First-principles data

## ordered Sn0.5Ge1.5SiN4 in Pm, neutral missing germanium atom (site 2 of 3), 28-atom cell, from the pure elements
PET-OMat-S (machine-learned potential) results
energy of formation: 8.67 eV

## TiZrPbSrO6 in I-4, (100) slab, 11.4 Å film
revPBE results
IP: 5.55 eV

## WTa2CN2 in Amm2
PET-MAD-S 1.6 (machine-learned potential) results
average volume per atom: 10.7 Å3/atom

## InSc2N3 in P2_1/m
RPBE results
remark: doubtful: it includes the strain energy of another functional's geometry
formation enthalpy: -0.95 eV/atom

## ordered Ta0.25Nb0.75 in Fm-3m, (110) slab, 9.4 Å film
DFT (PBEsol) results
electronic density of states near the Fermi level (within about 0.2 eV): 1.370 states/eV per atom

## Ni2AgSn in Fm-3m, (110) surface, 8.6 Å film
optB88-vdW results
calculated energy gap: 0.00 eV

## PtTe in R-3m, (10-11) surface, 6.8 Å film
DFT (PBE) results
WF: 4.25 eV

## TlAgLu2 in Fm-3m, gold-for-silver substitution, 12.5% Au
WC results
electronic density of states near the Fermi level (within about 0.4 eV): 0.677 states/eV per atom

## MoF3 in R-3c, tungsten-for-molybdenum substitution, 1 in 8
HSE06@PBE results
calculated largest Eg near the Fermi energy: 2.880 eV
calculated E_gap (HOMO-LUMO): 2.880 eV
total spin moment ms of the cell: 0.000 μB
highest spin magnetic moment among all atomic sites: 2.347 μB

## GeGa2Te4 in R3m
vdW-DF-C09 results
remark: doubtful
electronic density of states near the Fermi level (within about 0.2 eV): 0.273 states/eV per atom

## FeNi in Fmmm, neutral nickel antisite on the iron site (next to 6 Fe and 6 Ni), 32-atom cell, Ni-rich
DFT (PBEsol) results
energy of formation: -0.23 eV

## PdPtW in Imm2, (100) slab, 4.1 Å film
DFT (PBE) results
remark: doubtful: it includes the strain energy of another functional's geometry
surface formation energy: 2.34 J m-2

## LiMnAs in P4/nmm, (100) surface, 7.6 Å film
DFT-LDA results
remark: not the ground state
WF: 3.59 eV

## sphalerite-type CdSe, (110) slab, 17.2 Å film
DFT-LDA results
calculated energy gap: 0.84 eV
measured: bulk CdSe (zincblende, F-43m): band gap = 1.7 eV (300 K)

## Sn4CuAuNi2 in P2/m
r2SCAN meta-GGA results
electronic density of states near the Fermi level (within about 0.4 eV): 0.402 states/eV per atom

## Ru, (10-10) slab, 4.7 Å film
LDA (VWN) results
calculated energy gap: 0.00 eV
measured: bulk Ru (hexagonal, P63/mmc): band gap = 0 eV (a metal, no gap)